OsSi<sub>2</sub> in P4/mmm was studied in DFT-LDA, where its bulk modulus equals 209 GPa.